Crystal	Case	Functional	Remark	Result
clean (111) surface of copper	bis(ethylcyclopentadienyl)ruthenium adsorbed on a full inhibitor layer of 1-octanethiol (bound by OctSH → C8H17S* + ½ H2; 6.1 per nm²), less one molecule per cell,, surface cell area 1.48 nm²	transition-state theory on r²SCAN+rVV10	not checked against measurements; with estimated vibrations	log10 of the first-order rate constant for molecular desorption in s⁻¹ at 150 °C 11.9
a-Si3N4 surface bearing 4.3 NH2 groups and 4.3 NH groups per nm²	(cyclopentadienyl)tris(dimethylamido)hafnium adsorbed on a full inhibitor layer of butyltrihydroxysilane (bound by Si(nBu)(OH)3 + NH2* → SiC4H11O3* + NH3; 3.4 per nm²), surface cell area 1.16 nm²	transition-state theory on HSE06-D3(BJ)//r²SCAN+rVV10	not checked against measurements; one patch of a glass that a learned potential made; the slab has a lower form; with estimated vibrations	log10 of the first-order rate constant for molecular desorption in s⁻¹ at 150 °C 12.1
amorphous SiO2 with 4.1 OH per nm², carrying the product of O-H* + Mo(C6H6)2 → O-Mo(C6H6)(C6H6·H)*	H2 adsorbed, surface cell area 1.45 nm²	transition-state theory on optB88-vdW//r²SCAN+rVV10	not checked against measurements; one patch of a glass that a learned potential made; the precursor's own reaction is doubtful; the slab has a lower form	log10 of the first-order rate constant for molecular desorption in s⁻¹ at 350 °C 13.1; log10 of the first-order rate constant for molecular desorption in s⁻¹ at 450 °C 13.1
clean (110) surface of molybdenum	tetrakis(dimethylamido)hafnium adsorbed on a full inhibitor layer of acetylacetone (enol) (bound by Hacac → C5H7O2* + ½ H2; 3.3 per nm²), surface cell area 1.54 nm²	transition-state theory on rev-vdW-DF2//r²SCAN+rVV10	not checked against measurements; with estimated vibrations	log10 of the first-order rate constant for molecular desorption in s⁻¹ at 150 °C 12.9
amorphous HfO2 with 6.7 OH per nm²	H2 adsorbed on a full inhibitor layer of butylphosphonic acid (bound by BuPO3H2 + OH* → PC4H10O3* + H2O; 3.3 per nm²), 1.19 nm² cell	transition-state theory on rev-vdW-DF2//r²SCAN+rVV10	r2SCAN+rVV10 missed its lab check on layers' densities and losses; one patch of a glass that a learned potential made	log10 of the first-order rate constant for molecular desorption in s⁻¹ at 150 °C 11.9; log10 of the first-order rate constant for molecular desorption in s⁻¹ at 250 °C 11.8; log10 of the first-order rate constant for molecular desorption in s⁻¹ at 350 °C 11.6; log10 of the first-order rate constant for molecular desorption in s⁻¹ at 450 °C 11.5
bare W(110)	bis(ethylbenzene)molybdenum adsorbed on a full inhibitor layer of acetic acid (bound by AcOH → C2H3O2* + ½ H2; 7.4 per nm²), 1.48 nm² cell	transition-state theory on rev-vdW-DF2//r²SCAN+rVV10	not checked against measurements; with estimated vibrations	log10 of the first-order rate constant for molecular desorption in s⁻¹ at 150 °C 12.3
fluorine-functionalized amorphous Al2O3 at a coverage of 7.2 F/nm²	full inhibitor layer of aniline (bound by aniline → aniline*), 1.11 nm² periodic slab, molecular surface concentration 0.9 nm⁻²	transition-state theory on optB88-vdW//r²SCAN+rVV10	r2SCAN+rVV10 missed its lab check on layers' densities and losses; one more molecule would fit; one patch of a glass that a learned potential made; the slab has a lower form	log10 of the first-order rate constant for molecular desorption in s⁻¹ at 150 °C -5.1; log10 of the first-order rate constant for molecular desorption in s⁻¹ at 250 °C -0.6; log10 of the first-order rate constant for molecular desorption in s⁻¹ at 350 °C 2.4; log10 of the first-order rate constant for molecular desorption in s⁻¹ at 450 °C 4.5
amorphous Ta2O5 with 4.7 OH per nm²	bis(ethylcyclopentadienyl)ruthenium adsorbed on a full inhibitor layer of butylphosphonic acid (bound by BuPO3H2 + OH* → PC4H10O3* + H2O; 4.7 per nm²), 1.27 nm² cell	transition-state theory on rev-vdW-DF2//r²SCAN+rVV10	not checked against measurements; one patch of a glass that a learned potential made; the slab has a lower form; with estimated vibrations	log10 of the first-order rate constant for molecular desorption in s⁻¹ at 150 °C 12.1